DFT results

1. Cu2Al9 (space group P2_1/c): r2SCAN-L mean density of states in a window of roughly ±0.4 eV centred on EF 0.336 states/eV per atom